| crystal | space group | system | method | remark | result |
|---|---|---|---|---|---|
| Ge3Si3N8 | Cc | - | PET-OMAD-S (machine-learned potential) | - | lowest zone-center optical phonon frequency (negative if imaginary) 124.0 cm⁻¹ |
| Ge3Si5 | Cm | +1% uniaxial deformation along [100] | GFN1-xTB (tight binding) | - | E_strain 0.820 meV atom⁻¹; axial stress under uniaxial loading (tensile positive) 1.173 GPa |
| rock-salt HfN | - | - | PBE | doubtful | average nearest-neighbour interatomic distance 2.274 Å; mean distance d_avg of the 6 nearest atoms from the Hf site 2.274 Å |
| Ge3Si7 | R3m | - | MACE-MPA-0 (machine-learned potential) | - | G_H 46.87 GPa; E_Hill 118.2 GPa; elastic stiffness constant C11 155.8 GPa; elastic stiffness constant C12 51.84 GPa; elastic stiffness constant C13 40.55 GPa; elastic stiffness constant C33 165.4 GPa |
| ZnAlPS | R3m | - | PBEsol | - | elastic stiffness constant C13 45.82 GPa; elastic stiffness constant C33 155.2 GPa; elastic stiffness constant C44 35.41 GPa |
| hexagonal NiTe | - | - | PBEsol | - | density of electronic states g(E) within roughly 0.2 eV on either side of the Fermi level 0.552 states/eV per atom; mean Fermi speed 5.255 10⁵ m/s |
| HfTa | P4/mmm | - | AM05 | - | density of electronic states g(E) within roughly 0.2 eV on either side of the Fermi level 1.337 states/eV per atom |
| Pb2TiSnO6 | Pmm2 | - | GW (G0W0 from PBE) | - | calculated band gap 3.7 eV |
| Ba2HfZrO6 | P4/mmm | - | HSE06 | - | calculated band gap 4.8 eV |
| ZrTi2SnS8 | C2/m | - | PBE+D3(BJ) | - | smallest first-neighbour distance of zirconium 2.531 Å; longest Zr bond length in the first coordination shell 2.567 Å |
| GdAg2Si2 | I4/mmm | - | PBEsol | doubtful | density of electronic states g(E) within roughly 0.2 eV on either side of the Fermi level 0.268 states/eV per atom; spin polarization around the Fermi energy -16.74 % |
| MnSe2O6 | P21/c | +3% uniaxial deformation along [001] | r2SCANh | - | maximum spin magnetic moment on a single atom 2.910 μ_B |
| PbSi5C3Ge3 | Cm | - | PBEsol | - | ΔE_f 0.2 eV atom⁻¹ |
| PtNiSi | F-43m | at 2.5 GPa | LDA | - | atomic volume 14 Å3/atom |
| PdSi | F-43m | at 12 GPa | PBEsol | without LO-TO splitting | highest phonon wavenumber at q = 0 (without LO–TO splitting) 396 cm⁻¹ |
| Li2FeBO4 | Pc | - | r2SCAN | - | magnetization M 0.0 Bohr magnetons per atom |
| NaCl-type InTe | - | under an applied pressure of 0.5 GPa | PBEsol | without LO-TO splitting | highest phonon wavenumber at q = 0 (without LO–TO splitting) 93 cm⁻¹ |
| Pb2ZrHfO6 | P4/mmm | - | SevenNet-0 (machine-learned potential) | without LO-TO splitting | highest phonon wavenumber at q = 0 (without LO–TO splitting) 737 cm⁻¹ |
| TaNb3N4 | C2 | C2 ordering, 50% unlike pairs | PET-OMat-S (machine-learned potential) | - | atomic volume 11 Å3/atom |
| BaTaO3 | Pm-3m | -2% biaxial strain in the (001) plane | PBEsol | - | atomic volume 13 Å3/atom |
| Co4Ge7Si | C2 | +1.5% uniaxial deformation along [100] | RPBE | - | calculated band gap 0.0 eV |
| TaMo3S5Se3 | P3m1 | +1% (0001) biaxial strain | r2SCAN+D3(BJ) | - | ε_zz (z normal to the (0001) plane) -0.388 % |
| PNbC2 | P63mc | - | rev-vdW-DF2 | - | atomic volume 12 Å3/atom |
| GeSiN2O | Cc | - | HSE06@PBE | - | calculated minimum vertical band gap 5.434 eV |